Crystal & Method & Remark & Result \\
\hline
GaSb$_{0.3125}$As$_{0.6875}$/AlSb$_{0.0625}$As$_{0.9375}$ interface on AlAs$_{0.875}$Sb$_{0.125}$(001) & HSE06+SOC & - & conduction-band offset (second layer minus the first layer) 0.117 eV; valence-band offset (first layer minus the second layer) 0.833 eV; computed energy gap of the first layer 0.862 eV; computed energy gap of the second layer 1.81 eV \\
Si0.40625Ge0.59375/Si0.5625Ge0.4375 on Si0.5Ge0.5(001) & HSE06+SOC & - & conduction-band offset (second layer minus the first layer) -0.140 eV; valence-band offset (first layer minus the second layer) 0.140 eV; computed energy gap of the first layer 0.955 eV; computed energy gap of the second layer 0.955 eV \\
InP/Hg$_{0.1875}$Zn$_{0.8125}$Se$_{0.6875}$Te$_{0.3125}$ interface on InP(110) & HSE06+SOC & this method failed a lab check: barrier for electrons & conduction-band offset (second layer minus the first layer) 0.0632 eV \\
CdSe/Cd0.375Mg0.625Se on Zn0.125Cd0.875Se(001) & HSE06+SOC & - & conduction-band offset (second layer minus the first layer) 0.735 eV; valence-band offset (first layer minus the second layer) 0.427 eV; computed energy gap of the first layer 1.37 eV; computed energy gap of the second layer 2.54 eV \\